[HSE06 + transition-state theory with a kT/h prefactor] V_O near the SiO₂/Si(001) interface, 0.1 Å into the Si from interface 1, total charge +1, reaction: Si-H-Si → Si-Si + H on a nearby anion (remark: one path at one site in one model; more than one step, with one saddle converged; the products have a lower arrangement; not checked against measurements): log10 of the reverse-reaction rate per second with zero-point vibrational energy correction, 125 °C = 5.7, log10 of the reverse-reaction rate per second with zero-point vibrational energy correction, 400 °C = 8.9
[r²SCAN+rVV10 + transition-state theory with a kT/h prefactor] O vacancy near the interface of SiO₂ on a Si₀.₅Ge₀.₅(001) layer strained to the Si lattice, 0.9 Å into the Si0.5Ge0.5 from interface 1, total charge 0, reaction: Si-Si + HF → Si-F + H-Si (remark: one path at one site in one model; not checked against measurements): log10 of the reverse-reaction rate per second with zero-point vibrational energy correction, 125 °C = -17.4, log10 of the reverse-reaction rate per second with zero-point vibrational energy correction, 400 °C = -4.8
[HISS + transition-state theory with a kT/h prefactor] Ga DB (As_2O back-bonded) near Al₂O₃/In₀.₅Ga₀.₅As(001) with cation termination, 0.5 Å into the In0.5Ga0.5As from interface 2, the lower cation-terminated (001) face of In0.5Ga0.5As against Al2O3, total charge 0, reaction: Ga-H → bare Ga + H on a nearby anion (remark: one path at one site in one model; the products have a lower arrangement; not checked against measurements): log10 of the reverse-reaction rate per second with zero-point vibrational energy correction, 125 °C = 9.7, log10 of the reverse-reaction rate per second with zero-point vibrational energy correction, 400 °C = 11.2
[RPBE + transition-state theory with a kT/h prefactor] Si-centred dangling bond with C₃ back-bonds near the nitrogen-incorporated SiO₂/4H-SiC polar-face interfaces, 0.7 Å into the 4H-SiC from interface 1, the Si face, (0001), of 4H-SiC against nitrided SiO2, total charge 0, reaction: Si-H + HCl → Si-Cl + H2 (remark: one path at one site in one model; the products have a lower arrangement; not checked against measurements): log10 of the reverse-reaction rate per second with zero-point vibrational energy correction, 125 °C = 0.2, log10 of the reverse-reaction rate per second with zero-point vibrational energy correction, 400 °C = 5.6
[HISS + transition-state theory with a kT/h prefactor] N vacancy near the interface of pseudomorphic Al₀.₂₅Ga₀.₇₅N on GaN(0001), 1.6 Å into the GaN from interface 1, the Ga face, (0001), of GaN against Al0.25Ga0.75N, total charge +1, reaction: the N vacancy + H2 → 2 H on its cations (remark: one path at one site in one model; not checked against measurements): log10 of the reverse-reaction rate per second with zero-point vibrational energy correction, 125 °C = -14.6, log10 of the reverse-reaction rate per second with zero-point vibrational energy correction, 400 °C = -3.1